Simulation summary

r²SCAN run on Fe₂Si₂Sr [Fddd] finished: computed band gap = 0.00 eV
r²SCAN run on CrNb₄Si₃ [I4/mcm] finished: shortest Cr–Cr distance = 2.47 angstrom, shortest Si–Si distance = 2.47 angstrom, first-neighbor distance r(Cr–Si) = 2.53 angstrom, first-neighbor distance r(Nb–Si) = 2.63 angstrom
r²SCAN run on CsRh5S8 [C2/m] finished: splitting of the top two valence bands = 0.09 eV
r²SCAN run on Li3VO4 [Pnma] finished: conduction-band effective mass = 19.00 m_e
r²SCAN run on AgIO₆Pt [P-31c] finished: electron effective mass in the ab plane = 0.71 m_e, electron m* (∥ c) = 0.56 m_e
r²SCAN run on B₄HfIr₃ [P6₃/m] finished: (ρλ)_max (worst transport axis) = 29.8 ×10⁻¹⁶ Ω m²
r²SCAN run on Pd₆Pt₃Zn [P2₁/m] finished: ħω_p = 3.56 eV, square root of the mean-square Fermi velocity = 2.28 ×10⁵ m/s, product of resistivity and mean free path = 10.7 ×10⁻¹⁶ Ω m², lowest plasma frequency ωp = 3.37 eV, ωp,max = 3.80 eV, ρ × λ (best axis) = 9.61 ×10⁻¹⁶ Ω m²
r²SCAN run on AlBH₃NaO₁₀P₂ [C2/c] finished: elastic shear modulus = 55.1 GPa, E-modulus = 133 GPa, ν = 0.20, ρ = 2.85 g cm⁻³, inverse volume compressibility = 71.5 GPa, Ranganathan–Ostoja-Starzewski anisotropy index = 0.73
r²SCAN+U run on RaCo₂(PO₄)₂·H₂O [C2] finished: m*_DOS (electrons) = 29 m_e, 300 K effective density of conduction-band states NC = 3.9e+21 cm⁻³, energy separation to the next conduction band of the same spin = 0.03 eV, mh = 20 m_e, valence band DOS mass = 13 m_e, effective density of states in the valence band at 300 K = 1.2e+21 cm⁻³
HSE06 run on GeLiO₅U [C2/c] finished: computed band gap = 3.93 eV
r²SCAN run on Y4SiS3 [I4/mmm] finished: ħω_p = 4.47 eV, square root of the mean-square Fermi velocity = 7.38 ×10⁵ m/s, product of resistivity and mean free path = 18.9 ×10⁻¹⁶ Ω m², lowest plasma frequency ωp = 3.93 eV, ωp,max = 4.72 eV, ρ × λ (best axis) = 17.2 ×10⁻¹⁶ Ω m²
r²SCAN run on Sc11Pt4Al9 [Cmmm] finished: E_f = -0.83 eV atom⁻¹